First-principles data

formula; symmetry; case; theory; remark; result; observed
8H-silicon carbide; -; at 4 GPa; r2SCAN meta-GGA; -; volumetric strain -1.686 %; -
Ag3GaP2O8; C2/m; -; HSE06 hybrid DFT; -; computed minimum vertical band gap 3.399 eV; -
Sc6SiGeC2; Fm-3m; -0.8% equibiaxial strain in (001); r2SCAN meta-GGA; -; "electronic density of states near the Fermi level (within about 0.2 eV) 0.445 states/eV per atom; strain energy Es 2.024 meV atom⁻¹; mean biaxial stress (tension positive) -2.409 GPa"; -
MgCdZnO3; P3m1; at 10 GPa; WC; -; computed bandgap energy 0.6 eV; -
CrRh2; C2/m; -; r2SCAN meta-GGA; -; net magnetic moment μ 0.0 μB/atom; -
La2InCd; P4/mmm; -; PBEsol+SOC; -; computed bandgap energy 0.0 eV; -
Cu2HgBrCl2I; P1; under biaxial strain of +1.6% in the (001) plane, other dimensions fixed; GFN1-xTB (tight binding); without LO-TO splitting; highest phonon wavenumber at q = 0 (without LO–TO splitting) 240 1/cm; -
Ta2V; I4/mmm; -; r2SCAN meta-GGA; without LO-TO splitting; highest phonon wavenumber at q = 0 (without LO–TO splitting) 219 1/cm; -
LiCd2GaS4; I-42m; -3% equibiaxial strain in (001); HSE06 hybrid DFT; -; "computed minimum vertical band gap 3.004 eV; strain energy Es 6.746 meV atom⁻¹; mean biaxial stress (tension positive) -1.626 GPa"; -
Sc2Te2Se; Cc; -; r2SCAN meta-GGA; -; lowest optical phonon frequency at Γ (imaginary shown as negative) 60.09 1/cm; -
In4NP2As; Amm2; -; r2SCAN meta-GGA; -; "cell parameter a 4.036 angstrom; b lattice parameter 8.151 angstrom; c 11.47 angstrom; ρ_calc 5.369 g/cc; mean NN distance 2.379 angstrom"; -
Si2GeS6; Fdd2; -; GAM; -; E_f -0.5 eV/atom; -
Zn3Cd2In2S8; F222; -; r2SCAN meta-GGA; -; "reciprocal of the direction-averaged inverse hole effective mass 0.567 mₑ; largest normal-mode wavenumber at the simulation cell's Brillouin-zone center 333.3 1/cm; mixing enthalpy with respect to I-4m2 Zn5In2S8 and I-4m2 Cd5In2S8 7.862 meV atom⁻¹"; -
SrZnAsH; P3m1; -; DFT-LDA; -; lowest optical phonon frequency at Γ (imaginary shown as negative) 125.9 1/cm; -
MgZnSn2As4; I-4; -; MACE-MPA-0 (machine-learned potential); -; lowest optical phonon frequency at Γ (imaginary shown as negative) 58.37 1/cm; -
BaNiAs2; Cmcm; -; DFT-LDA; -; electronic density of states near the Fermi level (within about 0.2 eV) 0.397 states/eV per atom; -
TlSiS3; P-31m; -; PET-OMAD-S+D3(BJ) (machine-learned potential); -; lowest optical phonon frequency at Γ (imaginary shown as negative) 19.19 1/cm; -
LaNi4Ga; Cmmm; -; r2SCAN meta-GGA; -; "ρ_calc 8.427 g/cc; mean NN distance 2.531 angstrom; cell parameter a 5.118 angstrom; b lattice parameter 8.485 angstrom; c 4.024 angstrom; average of the 8 shortest interatomic distances from the Ga site 2.477 angstrom"; -
PbBi2S4; R-3m; -; r2SCAN+rVV10; without LO-TO splitting; highest phonon wavenumber at q = 0 (without LO–TO splitting) 260 1/cm; -
Sn3GeSi; R3m; strained +5.4% in shear between [1-100] and [0001]; DFT-LDA; -; computed bandgap energy 0.0 eV; -
Ni2GeSb; P-6m2; -; HSE06 hybrid DFT; without LO-TO splitting; highest phonon wavenumber at q = 0 (without LO–TO splitting) 278 1/cm; -
LaZnPO; R-3m; -; HSE03; -; "computed minimum vertical band gap 1.823 eV; reciprocal of the direction-averaged inverse hole effective mass 0.402 mₑ; Hill-averaged shear modulus GH 55.75 GPa; Hill Young's modulus EH 140.3 GPa; elastic stiffness constant C11 179.5 GPa; elastic stiffness constant C12 66.07 GPa"; LaZnPO (P4/nmm): band gap = 1.5 eV (approximate)
MoPt2; Immm; uniaxial [100] strain of -1.5%; r2SCAN meta-GGA; -; "maximum distance from Mo to its first-shell neighbors 2.797 angstrom; strain averaged over the two transverse directions 0.411 %"; -
In3Al2P2Sb3; R3m; +3% equibiaxial strain in (0001); PBEsol0; -; computed bandgap energy 1.0 eV; -
LiIrSe2; R-3m; -; WC; -; volume per atom 18 Å³ per atom; -
BaMgGa2Al; I-4m2; -; MS2; doubtful: it includes the strain energy of another functional's geometry; E_f -0.4 eV/atom; -
In2Ga3AlAs6; P-4m2; -; r2SCAN meta-GGA; -; "lowest optical phonon frequency at Γ (imaginary shown as negative) 45.66 1/cm; direction-averaged lattice contribution to the thermal conductivity at 300 K 17.95 W m⁻¹ K⁻¹; lattice thermal conductivity κ⊥ (normal to c) at 300 K 20.65 W m⁻¹ K⁻¹; κph ∥ c at 300 K 12.53 W m⁻¹ K⁻¹; direction-averaged lattice contribution to the thermal conductivity at 300 K with every element isotopically pure 18.08 W m⁻¹ K⁻¹"; -
CuAgIn2Se2Te2; P1; -; GGA-PBEsol; -; lowest optical phonon frequency at Γ (imaginary shown as negative) 40.09 1/cm; -
LaAuSe2; Pnnm; -; PET-OMat-S+D3(BJ) (machine-learned potential); -; volume per atom 27 Å³ per atom; -
MoNb2N3; P6_3/mmc; -; GGA-PBEsol; -; volume per atom 10 Å³ per atom; -
sodium indate; R-3m; -; GGA-PBEsol; -; CBM effective mass 0.27 mₑ; -
CdZnS2; R3m; -0.8% uniaxial strain along [0001]; PBEsol+U; -; computed minimum vertical band gap 1.346 eV; -